DFT results

At the DFT-r2SCAN level, Ba₃MoO₆ (space group C2/m) (+1.5% (001) biaxial strain, out-of-plane dimension fixed) shows an average nearest-neighbor distance ⟨dNN⟩ of 2.159 Å, a shortest O–neighbor distance in the first coordination shell of 1.935 Å and a d_max from O to its first coordination shell of 1.941 Å.
According to DFT-r2SCAN, tetragonal Pt₂Si (+2% [001] uniaxial strain, lateral dimensions fixed) has an average nearest-neighbor distance ⟨dNN⟩ of 2.489 Å, a shortest Pt–neighbor distance in the first coordination shell of 2.489 Å and a d_max from Pt to its first coordination shell of 3.040 Å.
At the DFT-r2SCAN level, Mn₂OsSn (space group F-43m) (lattice fixed to that of Mn₂FeSn) shows an average nearest-neighbor distance ⟨dNN⟩ of 2.686 Å and an average Os-site bond length (8 nearest neighbors) of 2.686 Å.
According to DFT-r2SCAN, GaAl2As3 (space group C222) (on the lattice of GaAl2P3) has an average nearest-neighbor distance ⟨dNN⟩ of 2.366 Å and an average As-site bond length (4 nearest neighbors) of 2.367 Å.
At the r2SCAN+D3(BJ) level, 2H-SnS₂ (space group P-3m1) (+4.5% shear, axes [11-20] and [1-100]) shows an average nearest-neighbor distance ⟨dNN⟩ of 2.538 Å, a shortest S–neighbor distance in the first coordination shell of 2.538 Å and a d_max from S to its first coordination shell of 2.601 Å.
At the HSE06+D3 level, Y₂O₂BrI (space group P4mm) (+6.75% shear, axes [110] and [001]) shows an average nearest-neighbor distance ⟨dNN⟩ of 2.551 Å, a shortest O–neighbor distance in the first coordination shell of 2.220 Å and a d_max from O to its first coordination shell of 2.224 Å.
At the DFT-PBEsol level, InGa2N3 (space group Imm2) (+2% biaxial strain in the (100) plane, other dimensions held) shows an average nearest-neighbor distance ⟨dNN⟩ of 2.007 Å, a shortest In–neighbor distance in the first coordination shell of 2.149 Å and a d_max from In to its first coordination shell of 2.188 Å.
According to DFT-PBEsol, Zr₃Au₆Fe₂Co (space group C2/m) (lattice fixed to that of Zr₃Ir₆Fe₂Co) has an average nearest-neighbor distance ⟨dNN⟩ of 2.719 Å and an average Au-site bond length (12 nearest neighbors) of 2.742 Å.
At the DFT-r2SCAN level, BaZnGa₂Al (space group I-4m2) (+2% [001] uniaxial strain, lateral dimensions fixed) shows an average nearest-neighbor distance ⟨dNN⟩ of 2.824 Å, a shortest Al–neighbor distance in the first coordination shell of 2.672 Å and a d_max from Al to its first coordination shell of 2.672 Å.
At the DFT-r2SCAN level, Nb₂TiSiC₄ (space group P3m1) (+1.5% shear, axes [1-100] and [0001]) shows an average nearest-neighbor distance ⟨dNN⟩ of 1.996 Å, a shortest Nb–neighbor distance in the first coordination shell of 2.060 Å and a d_max from Nb to its first coordination shell of 2.087 Å.
According to DFT-PBEsol, Ti₃Zr (space group P-6m2) (lattice fixed to that of Sc₃Zr) has an average nearest-neighbor distance ⟨dNN⟩ of 3.087 Å and an average Ti-site bond length (12 nearest neighbors) of 3.184 Å.
At the DFT-r2SCAN level, NbPdAl (space group I4mm) (lattice fixed to that of NbPdGa) shows an average nearest-neighbor distance ⟨dNN⟩ of 2.650 Å and an average Al-site bond length (12 nearest neighbors) of 2.762 Å.
At the DFT-PBEsol level, YScTi (space group I4mm) (lattice fixed to that of YScZr) shows an average nearest-neighbor distance ⟨dNN⟩ of 3.105 Å and an average Ti-site bond length (12 nearest neighbors) of 3.182 Å.
According to DFT-PBEsol, ZnS (space group R3m) (lattice fixed to that of ZnSe) has an average nearest-neighbor distance ⟨dNN⟩ of 2.438 Å and an average S-site bond length (4 nearest neighbors) of 2.439 Å.
According to DFT-r2SCAN, MgIn₂SeS₂Te (space group P1) (lattice fixed to that of MgGa₂SeS₂Te) has an average nearest-neighbor distance ⟨dNN⟩ of 2.482 Å and an average In-site bond length (4 nearest neighbors) of 2.548 Å.
According to DFT-r2SCAN, Nb₂Pd₃ (space group Immm) (+3% [010] uniaxial strain, lateral dimensions fixed) has an average nearest-neighbor distance ⟨dNN⟩ of 2.768 Å, a shortest Nb–neighbor distance in the first coordination shell of 2.762 Å and a d_max from Nb to its first coordination shell of 3.013 Å.
According to r2SCAN+D3(BJ), NbCdI4 (space group C2/m) (on the lattice of VCdI4) (remark: doubtful: the cells may be in different spin or electronic states, so their differences needn't come from the stated change) has an average nearest-neighbor distance ⟨dNN⟩ of 2.859 Å and an average Nb-site bond length (6 nearest neighbors) of 2.865 Å.
At the DFT-r2SCAN level, Ta₄W (space group R-3m) (-4.5% [11-20] uniaxial strain, lateral dimensions fixed) shows an average nearest-neighbor distance ⟨dNN⟩ of 2.725 Å, a shortest Ta–neighbor distance in the first coordination shell of 2.709 Å and a d_max from Ta to its first coordination shell of 3.263 Å.
At the DFT-r2SCAN level, ZnMgPtSb (space group F-43m) (lattice fixed to that of LiMgPtSb) shows an average nearest-neighbor distance ⟨dNN⟩ of 2.806 Å and an average Zn-site bond length (8 nearest neighbors) of 2.806 Å.
At the DFT-HSE06 level, Sr3GeO5 (space group P-43m) (on the lattice of Ba3GeO5) shows an average nearest-neighbor distance ⟨dNN⟩ of 2.194 Å and an average Sr-site bond length (6 nearest neighbors) of 2.717 Å.
According to DFT-r2SCAN, YSc₄GaN₆ (space group P-3m1) (lattice fixed to that of YSc₄InN₆) has an average nearest-neighbor distance ⟨dNN⟩ of 2.289 Å and an average Ga-site bond length (6 nearest neighbors) of 2.234 Å.
At the DFT-r2SCAN level, ScNb₂Al₄ (space group I4/mmm) (lattice fixed to that of ScW₂Al₄) shows an average nearest-neighbor distance ⟨dNN⟩ of 2.640 Å and an average Nb-site bond length (10 nearest neighbors) of 2.714 Å.
According to DFT-r2SCAN, BaLaAuO4 (space group I4mm) (on the lattice of BaLaCuO4) has an average nearest-neighbor distance ⟨dNN⟩ of 2.129 Å and an average Au-site bond length (6 nearest neighbors) of 2.087 Å.
According to DFT-r2SCAN, Tl₂PBi (space group I-42d) (lattice fixed to that of In₂PBi) has an average nearest-neighbor distance ⟨dNN⟩ of 2.663 Å and an average Tl-site bond length (4 nearest neighbors) of 2.742 Å.
At the DFT-HSE06 level, InGa₃P₂Sb₂ (space group P-4m2) (-3% (001) biaxial strain, out-of-plane dimension fixed) shows an average nearest-neighbor distance ⟨dNN⟩ of 2.471 Å, a shortest P–neighbor distance in the first coordination shell of 2.387 Å and a d_max from P to its first coordination shell of 2.518 Å.
According to r2SCAN+rVV10, Si₂Te₃ (space group R-3m) (lattice fixed to that of Ge₂Te₃) has an average nearest-neighbor distance ⟨dNN⟩ of 2.766 Å and an average Si-site bond length (6 nearest neighbors) of 2.811 Å.
According to DFT-r2SCAN, orthorhombic perovskite KNbO₃ (+1.6% (010) biaxial strain, out-of-plane dimension fixed) has an average nearest-neighbor distance ⟨dNN⟩ of 2.082 Å, a shortest O–neighbor distance in the first coordination shell of 1.865 Å and a d_max from O to its first coordination shell of 2.026 Å.
According to DFT-r2SCAN, ZrVNb₂N₄ (space group Pmm2) (lattice fixed to that of ZrTaNb₂N₄) has an average nearest-neighbor distance ⟨dNN⟩ of 2.200 Å and an average V-site bond length (6 nearest neighbors) of 2.192 Å.
According to DFT-r2SCAN, Sn₂Si₃C₃ (space group Pm) (lattice fixed to that of Ge₂Si₃C₃) has an average nearest-neighbor distance ⟨dNN⟩ of 1.863 Å and a mean first-shell distance ⟨R⟩ for the Sn site of 2.209 Å.
At the DFT-r2SCAN level, Sc₂Co₃Ga (space group R-3m) (+1% [1-100] uniaxial strain, lateral dimensions fixed) shows an average nearest-neighbor distance ⟨dNN⟩ of 2.534 Å, a shortest Ga–neighbor distance in the first coordination shell of 2.402 Å and a d_max from Ga to its first coordination shell of 2.408 Å.
At the DFT-PBEsol level, NaCoO₂ (space group R-3m) (lattice fixed to that of NaInO₂) shows an average nearest-neighbor distance ⟨dNN⟩ of 2.212 Å and an average Co-site bond length (6 nearest neighbors) of 2.073 Å.
At the DFT-r2SCAN level, LaLu₃O₆ (space group R3) (lattice fixed to that of LaY₃O₆) shows an average nearest-neighbor distance ⟨dNN⟩ of 2.246 Å and an average Lu-site bond length (6 nearest neighbors) of 2.280 Å.